Calculated properties

At the PBEsol ΔSCF on r2SCAN+rVV10 geometries level, an O atom (in C2H6InO3; bonded to O and In; accepting an H bond from O) of the adsorbed product of the step O-InMe2* + O3 → O-InMe(OOOMe)* (earlier: InMe3 binds at O-H and loses Me as CH4) on α-cristobalite SiO2(101) surface with 4.9 single silanol groups per nm² (coverage 0.61 × 10¹⁴ cm⁻²) (remark: its lab check passed, but had no case like this; the product may have lower forms) shows an O 1s core ionization energy (relative to the vacuum level of the surface with no adsorbate, calibrated using one experimental peak) of 538.01 eV and an O 1s core-level shift with respect to the substrate line of 0.07 eV. At the HSE06 ΔSCF on r2SCAN+rVV10 geometries level, an O atom (bonded to C, and to Hf of the surface) of intact adsorbed HCOOH on amorphous HfO2 with 6.7 OH groups/nm² (coverage 0.84 × 10¹⁴ cm⁻²) (remark: its lab check passed, but had no case like this; one small patch, and a learned potential made the glass; at best metastable, as a reacted form is lower; less sure, as electrons probably drifted into a level that the hole pulls down) shows an O 1s core ionization energy (relative to the vacuum level of the surface with no adsorbate, calibrated using one experimental peak) of 537.62 eV and an O 1s core-level shift with respect to the substrate line of 3.27 eV. At the PBEsol ΔSCF on r2SCAN+rVV10 geometries level, a surface O atom (bonded to H and 2 Al, and to Hf of the adsorbate; donating 2 H bonds to O; level with the adsorbate-free surface's top heavy atom) beside the adsorbed product of the step O-H* + HfBr4 → O-HfBr3* + HBr on hydroxylated alpha-phase Al2O3 (0001) with 15.3 × 10¹⁴ bridging OH groups per cm² (coverage 0.73 × 10¹⁴ cm⁻²) (remark: its lab check passed, but had no case like this; the product may have lower forms) shows an O 1s core ionization energy (relative to the vacuum level of the surface with no adsorbate, calibrated using one experimental peak) of 536.26 eV and an O 1s core-level shift with respect to the substrate line of 1.92 eV. At the PBEsol ΔSCF on r2SCAN+rVV10 geometries level, an O atom (in CH3O3S; bonded to S, and to Si of the surface) of reacted MeSO3H (split into CH3O3S (on Si) and H (on N)) on a-Si3N4 surface at coverages of 4.3 nm⁻² for NH2 and 4.3 nm⁻² for NH (coverage 0.86 × 10¹⁴ cm⁻²) (remark: its lab check passed, but had no case like this; one small patch, and a learned potential made the glass; the surface is metastable, as it has a lower form; other products may be lower) shows an O 1s core ionization energy (relative to the vacuum level of the surface with no adsorbate, calibrated using one experimental peak) of 537.35 eV. According to r2SCAN ΔSCF on r2SCAN+rVV10 geometries, a surface O atom (bonded to H, Zn and Ga; donating an H bond to O; 0.5 Å below the adsorbate-free surface's top heavy atom) beside reacted MeOH (split into CH3O (on Ga) and H (on O)) on amorphous InGaZnO4 with 6.9 OH groups/nm² (coverage 0.86 × 10¹⁴ cm⁻²) (remark: its lab check passed, but had no case like this; one small patch, and a learned potential made the glass; the surface is metastable, as it has a lower form; other products may be lower) has an O 1s core ionization energy (relative to the vacuum level of the surface with no adsorbate, calibrated using one experimental peak) of 536.19 eV, an O 1s core-level shift with respect to the substrate line of 1.64 eV, an O 1s initial-state shift vs. the substrate line of 0.44 eV and a final-state relaxation term in BE(O 1s) − BE(substrate O 1s) of 1.20 eV.